Calculated properties

Formula	Space group	Method	E_mix (ref. GaP and GaSb, both F4̄3m) [meV per atom]
Ga₂SbP	P4̄m2	r²SCAN+D3(BJ)-ATM	78.20